Simulation summary

* GaAuY (No. 194): HSEsol calculated band gap 0.0 eV